tetragonal Cd6SnSe4S4 in #111 was studied in HSE06, where its calculated band gap equals 1.85 eV.
Within r2SCAN, the (1 1 0) face of orthorhombic ScFeCo in #74 is found to have a surface energy of 2.22 J/m².
Within r2SCAN, orthorhombic Ta3Ni4Si4 in #71 is found to have a net moment of 0.00 μB per atom.
trigonal RbLi2Sc3O6 in #164 was studied in r2SCAN+rVV10, where its volume equals 11.4 Å³ per atom.
cubic PtGeSi in #216 was studied in r2SCAN, where its density equals 9.59 g/cm³, its energy above competing phases equals 145 meV/atom, its cohesive energy equals 5.06 eV/atom and its states at Fermi level equals 0.33 per eV per atom.
Within r2SCAN, kesterite Cu2ZnSiTe4 is found to have a density of 5.70 g/cm³, an energy above competing phases of 9 meV/atom and a cohesive energy of 3.11 eV/atom. Experiment gives Cu2ZnSiTe4 (stannite, I-42m) a density of 5.77 g/cm³ (300 K, X-ray).
hexagonal LaPdGe in #194 was studied in r2SCAN, where its density equals 7.60 g/cm³, its energy above competing phases equals 25 meV/atom, its cohesive energy equals 4.96 eV/atom and its states at Fermi level equals 0.99 per eV per atom.
rhombohedral ScThN2 in #166 was studied in r2SCAN, where its net moment equals 0.00 μB per atom.
Within r2SCAN, the (0 0 1) face of monoclinic CdZrSn5O13 in #12 is found to have a surface energy of 1.15 J/m².
Within r2SCAN, Gd4NiHf2O12 in P1 is found to have a bulk modulus of 152 GPa.
monoclinic TcCu49Ge6 in #6 was studied in r2SCAN, where its density equals 9.10 g/cm³, its energy above competing phases equals 35 meV/atom, its cohesive energy equals 3.91 eV/atom and its states at Fermi level equals 0.30 per eV per atom.
The (2 0 1) face of monoclinic La2Th3O in #12 was studied in r2SCAN, where its surface energy equals 0.94 J/m².
rhombohedral Na2Sr4Be5Si5 in #160 was studied in r2SCAN+rVV10, where its net moment equals 0.00 μB per atom.
Within r2SCAN for the defects, against the other code's G0W0 band edges, rhombohedral In3AlO6 in #148 is found to have a p-type doping limit above G0W0's valence-band top of 1.42 eV and a n-type doping limit below G0W0's conduction-band bottom of -1.38 eV.
The (1 0 1) face of tetragonal Mg2VF6 in #136 was studied in r2SCAN+U, where its surface energy equals 0.97 J/m².
Within r2SCAN+U (on a learned potential's structures, which DFT didn't relax again where its forces were small, with any size correction from that potential's own relaxations), trigonal Ni6Al2O9 in #162 (ion: Cu, by: interstitial, directions: 1) is found to have a migration barrier for interstitial Cu along the easiest path of 3.99 eV.
orthorhombic Mn5AlB6 in #47 (element: Al) was studied in r2SCAN, where its surface energy of the lowest termination of the easiest face equals 1.68 J/m², its work function of the lowest termination of the easiest face equals 4.10 eV and its share of Al in the easiest face as seen from above equals 87 %.
tetragonal La2ReO5 in #87 was studied in r2SCAN+rVV10, where its net moment equals 0.00 μB per atom.
Within r2SCAN, orthorhombic Mn2FeGe3 in #65 is found to have an energy of formation of -0.08 eV per atom.
Within HSE06, monoclinic RbGaGe4Se10 in #7 is found to have a calculated band gap of 1.68 eV.
Within r2SCAN, a dilute Cu impurity in hexagonal InHf4N3 in #194 is found to have a heat of solution of Cu of 0.53 eV, a heat of solution of Cu at saturation of 0.71 eV, a change of volume by one atom of Cu of -4.5 Å³ and an excess of the heat at saturation over that from the element of 0.18 eV.
Within r2SCAN+rVV10, tetragonal KSrCa3Co8GaGe7 in #107 is found to have an energy of formation of -0.31 eV per atom.
triclinic CsK3Sn2Cl8 in #1 was studied in r2SCAN+rVV10, where its shear modulus equals 7 GPa and its Young's modulus equals 18 GPa.
trigonal Cd2Al2S5 in #164 was studied in r2SCAN, where its binding energy of a hydrogen-like donor equals 62.2 meV, its orbital radius of a hydrogen-like donor equals 10.9 Å and its static permittivity that screens a point charge equals 10.7.